Relaxed structures from a DFT study of NiCp(NO) adsorbed on Ni/Si-terminated NiSi(111) precovered with 1.9 (Cp) per nm²

They can include metastable forms and reference structures, such as a clean host or a free molecule. Learned potentials proposed many of the starting structures, and made any amorphous part.

A slab (C20H20NNi57OSi64), relaxed in rev-vdW-DF2 with the first 68 atoms held:
163
Lattice="12.7812 0 0 -2.3901 12.0786 0 0 0 25" pbc="T T F"
Si 12.391 1.375 6
Si 5.402 4.395 6
Si 11.195 7.415 6
Si 4.207 10.434 6
Ni 7.761 0.351 6.214
Ni 0.773 3.371 6.214
Ni 6.566 6.391 6.214
Ni -0.422 9.41 6.214
Si 2.795 2.331 6.349
Si 8.588 5.351 6.349
Si 1.6 8.37 6.349
Si 7.393 11.39 6.349
Si 8.068 2.721 6.425
Si 1.08 5.741 6.425
Si 6.873 8.76 6.425
Si -0.115 11.78 6.425
Ni 10.09 1.681 6.56
Ni 3.102 4.701 6.56
Ni 8.895 7.721 6.56
Ni 1.907 10.74 6.56
Si 5.46 0.657 6.774
Si 11.253 3.677 6.774
Si 4.265 6.697 6.774
Si 10.058 9.716 6.774
Ni 4.741 2.824 7.511
Ni 10.534 5.844 7.511
Ni 3.546 8.863 7.511
Ni 9.339 11.883 7.511
Ni 1.213 1.257 7.78
Ni 7.007 4.277 7.78
Ni 0.018 7.296 7.78
Ni 5.811 10.316 7.78
Si 7.483 0.404 8.517
Si 0.494 3.424 8.517
Si 6.288 6.443 8.517
Si -0.701 9.463 8.517
Ni 8.646 2.4 8.731
Ni 1.658 5.42 8.731
Ni 7.451 8.439 8.731
Ni 0.463 11.459 8.731
Si 10.668 1.36 8.866
Si 3.16 1.75 8.942
Si 3.68 4.379 8.866
Si 8.953 4.77 8.942
Si 9.473 7.399 8.866
Si 1.965 7.789 8.942
Si 2.485 10.419 8.866
Si 7.758 10.809 8.942
Ni 5.182 0.71 9.077
Ni 10.975 3.73 9.077
Ni 3.987 6.749 9.077
Ni 9.78 9.769 9.077
Si 6.345 2.706 9.291
Si -0.643 5.725 9.291
Si 5.15 8.745 9.291
Si -1.838 11.765 9.291
Ni -0.167 1.853 10.028
Ni 5.627 4.873 10.028
Ni -1.362 7.892 10.028
Ni 4.432 10.912 10.028
Ni 9.087 0.286 10.296
Ni 2.099 3.305 10.296
Ni 7.892 6.325 10.296
Ni 0.903 9.345 10.296
Si 8.368 2.453 11.033
Si 1.38 5.472 11.033
Si 7.173 8.492 11.033
Si 0.185 11.512 11.033
Ni 3.748 1.441 11.246
Ni 9.514 4.5 11.34
Ni 2.54 7.485 11.278
Ni 8.329 10.515 11.259
Si 5.751 0.378 11.386
Si 11.046 0.762 11.45
Si 11.523 3.401 11.366
Si 4.547 6.406 11.405
Si 9.828 6.851 11.358
Si 10.359 9.473 11.377
Si 2.868 9.819 11.425
Si 4.054 3.776 11.465
Ni -0.935 5.746 11.534
Ni 6.075 2.716 11.576
Ni 4.892 8.75 11.568
Ni -2.091 11.803 11.584
Si 1.484 1.722 11.772
Si 7.227 4.731 11.844
Si 0.264 7.75 11.846
Si 6.05 10.782 11.822
Ni 0.698 3.894 12.501
Ni 7.64 0.889 12.621
Ni 6.472 6.908 12.619
Ni -0.521 9.934 12.626
Ni 8.731 8.415 12.75
Ni 9.928 2.357 12.751
Ni 2.959 5.305 12.828
Ni 1.745 11.374 12.77
Ni 10.338 6.499 13.489
Si 3.42 1.351 13.65
Ni 3.432 9.399 13.625
Ni 11.615 0.363 13.693
Ni 4.589 3.375 13.71
Si 2.232 7.378 13.672
Si 8.011 10.449 13.654
Si 11.905 2.653 13.829
Si -0.443 5.444 13.861
Si 4.865 5.72 13.944
Si 10.633 8.771 13.917
Si 3.627 11.76 13.936
Ni 1.106 1.693 13.963
Si 9.318 4.362 13.989
Si 5.624 8.544 14.037
Ni 5.702 10.773 14.049
Si 6.794 2.495 14.083
Ni 6.952 4.719 14.117
Ni -0.095 7.665 14.108
Si -1.336 11.56 14.104
Si 9.381 0.716 14.198
Si 8.206 6.739 14.198
Si 1.225 9.701 14.2
Si 2.276 3.641 14.259
N 11.738 4.067 14.925
O 10.359 4.165 15.462
C 5.049 6.389 15.749
C 5.971 7.642 15.749
C 10.832 9.355 15.745
C 6.217 0.301 15.757
C 7.149 1.547 15.771
C -0.993 10.582 15.78
C 8.602 0.989 15.931
Ni 0.648 3.41 15.906
C 7.425 7.094 15.923
C 0.447 9.989 15.932
C 5.928 5.267 16.243
C -1.098 8.182 16.169
C 4.707 11.236 16.193
H 5.28 0.423 16.32
C 7.237 5.658 16.344
H 4.098 6.521 16.288
C 0.226 8.535 16.273
H 9.894 9.491 16.304
C 6.02 11.616 16.288
H 5.538 4.295 16.548
H 11.266 7.214 16.454
H 4.312 10.259 16.473
H 9.229 1.568 16.625
H 6.912 2.213 16.62
H 8.046 7.695 16.605
H 5.722 8.317 16.587
H 1.077 10.539 16.648
H -1.223 11.239 16.636
H 8.048 5.047 16.746
H 1.018 7.887 16.653
H 6.83 10.982 16.654
H 2.385 1.485 16.989
C 1.684 2.269 17.267
H 2.997 4.114 17.297
C 2.009 3.676 17.416
H 12.53 1.168 17.562
C 0.307 2.1 17.599
C 0.824 4.355 17.821
C -0.222 3.383 17.911
H 0.726 5.42 18.016
H 11.514 3.601 18.122

A slab (C20H20NNi57OSi64), relaxed in rev-vdW-DF2 with the first 68 atoms held:
163
Lattice="12.7812 0 0 -2.3901 12.0786 0 0 0 25" pbc="T T F"
Si 12.391 1.375 6
Si 5.402 4.395 6
Si 11.195 7.415 6
Si 4.207 10.434 6
Ni 7.761 0.351 6.214
Ni 0.773 3.371 6.214
Ni 6.566 6.391 6.214
Ni -0.422 9.41 6.214
Si 2.795 2.331 6.349
Si 8.588 5.351 6.349
Si 1.6 8.37 6.349
Si 7.393 11.39 6.349
Si 8.068 2.721 6.425
Si 1.08 5.741 6.425
Si 6.873 8.76 6.425
Si -0.115 11.78 6.425
Ni 10.09 1.681 6.56
Ni 3.102 4.701 6.56
Ni 8.895 7.721 6.56
Ni 1.907 10.74 6.56
Si 5.46 0.657 6.774
Si 11.253 3.677 6.774
Si 4.265 6.697 6.774
Si 10.058 9.716 6.774
Ni 4.741 2.824 7.511
Ni 10.534 5.844 7.511
Ni 3.546 8.863 7.511
Ni 9.339 11.883 7.511
Ni 1.213 1.257 7.78
Ni 7.007 4.277 7.78
Ni 0.018 7.296 7.78
Ni 5.811 10.316 7.78
Si 7.483 0.404 8.517
Si 0.494 3.424 8.517
Si 6.288 6.443 8.517
Si -0.701 9.463 8.517
Ni 8.646 2.4 8.731
Ni 1.658 5.42 8.731
Ni 7.451 8.439 8.731
Ni 0.463 11.459 8.731
Si 10.668 1.36 8.866
Si 3.16 1.75 8.942
Si 3.68 4.379 8.866
Si 8.953 4.77 8.942
Si 9.473 7.399 8.866
Si 1.965 7.789 8.942
Si 2.485 10.419 8.866
Si 7.758 10.809 8.942
Ni 5.182 0.71 9.077
Ni 10.975 3.73 9.077
Ni 3.987 6.749 9.077
Ni 9.78 9.769 9.077
Si 6.345 2.706 9.291
Si -0.643 5.725 9.291
Si 5.15 8.745 9.291
Si -1.838 11.765 9.291
Ni -0.167 1.853 10.028
Ni 5.627 4.873 10.028
Ni -1.362 7.892 10.028
Ni 4.432 10.912 10.028
Ni 9.087 0.286 10.296
Ni 2.099 3.305 10.296
Ni 7.892 6.325 10.296
Ni 0.903 9.345 10.296
Si 8.368 2.453 11.033
Si 1.38 5.472 11.033
Si 7.173 8.492 11.033
Si 0.185 11.512 11.033
Ni 3.739 1.447 11.255
Ni 9.534 4.479 11.296
Ni 2.535 7.475 11.299
Ni 8.337 10.501 11.267
Si 5.731 0.37 11.405
Si 11.522 3.379 11.381
Si 4.544 6.391 11.441
Si 9.826 6.839 11.387
Si 10.331 9.436 11.412
Si 2.856 9.831 11.412
Si 11.05 0.743 11.456
Si 4.036 3.794 11.493
Ni -0.944 5.735 11.541
Ni 6.072 2.723 11.581
Ni 4.879 8.743 11.569
Ni -2.095 11.784 11.587
Si 7.242 4.729 11.684
Si 6.065 10.764 11.728
Si 1.472 1.719 11.771
Si 0.257 7.743 11.853
Ni 0.702 3.893 12.505
Ni 7.611 0.868 12.601
Ni 6.463 6.905 12.617
Ni -0.537 9.919 12.625
Ni 9.921 2.296 12.768
Ni 8.694 8.335 12.828
Ni 1.739 11.392 12.782
Ni 3.02 5.341 12.934
Ni 10.291 6.45 13.533
Ni 3.369 9.42 13.59
Ni 11.579 0.326 13.704
Si 3.417 1.348 13.656
Ni 4.555 3.368 13.73
Si 2.221 7.384 13.697
Si 7.958 10.405 13.678
Si 11.898 2.615 13.829
Ni 6.953 4.517 13.806
Si -0.47 5.421 13.869
Si 10.614 8.734 13.926
Ni 5.654 10.736 13.859
Ni 1.101 1.672 13.962
Si 9.339 4.272 13.979
Si 5.496 8.538 14
Si 6.641 2.378 14.067
Si 5.017 5.65 14.076
Ni -0.113 7.643 14.119
Si -1.367 11.538 14.104
Si 3.607 11.689 14.068
Si 9.296 0.638 14.236
Si 8.103 6.486 14.224
Si 1.191 9.705 14.198
Si 2.258 3.632 14.274
N 11.746 4.026 14.933
O 10.364 4.106 15.468
C 10.809 9.343 15.745
C 7.055 1.596 15.773
C 5.617 6.391 15.793
C -1.019 10.57 15.782
C 6.171 0.324 15.893
Ni 0.634 3.352 15.914
C 5.373 7.906 15.875
C 0.421 9.981 15.933
C 8.518 1.093 15.972
C 7.183 6.326 15.979
C -1.12 8.169 16.167
H 4.351 8.185 16.172
H 5.182 0.525 16.334
C 0.205 8.524 16.268
H 9.865 9.473 16.293
H 7.522 5.376 16.422
H 9.161 1.84 16.465
H 11.245 7.204 16.461
H 6.807 2.322 16.57
H 5.137 5.866 16.643
H 1.053 10.529 16.649
H -1.253 11.227 16.637
H 0.995 7.88 16.659
C 4.651 11.458 16.671
C 5.927 11.897 16.734
C 7.469 7.522 16.829
C 6.46 8.409 16.762
H 2.307 1.354 16.979
H 4.287 10.514 17.08
H 6.441 9.38 17.249
H 6.758 11.373 17.209
C 1.64 2.165 17.261
H 3.028 3.953 17.274
C 2.023 3.558 17.404
H 8.408 7.656 17.37
H 12.446 1.143 17.576
C 0.261 2.051 17.605
C 0.87 4.284 17.822
C -0.213 3.356 17.919
H 0.819 5.352 18.018
H 11.535 3.614 18.141
